SevenNet-0 (machine-learned potential) run on hexagonal WMoTe4 (No. 187), neutral Mo antisite on the Te site (next to 3 W), vs. pure elements, 24 atoms/cell (remark: doubtful: it includes the strain energy of another functional's geometry) finished: energy of formation = 2.21 eV
PBE run on trigonal InGaSb2 (No. 156), Sn-on-Sb substitution (next to 1 Ga and 3 In), 12.5% Sn substitution finished: a-axis length = 4.497 Å, cell parameter along the c axis = 7.573 Å, average nearest-neighbor distance at the 4-coordinate dopant site = 2.772 Å, relative change in volume per atom = -0.337 %
PBE run on monoclinic Sc3In2GaN6(1 0 0) surface (No. 12), thickness t = 4.8 Å finished: E_surf = 1.84 J/m²
MACE-MPA-0 (machine-learned potential) run on WTiC2 (P-6m2) finished: volume = 12.0 A^3/atom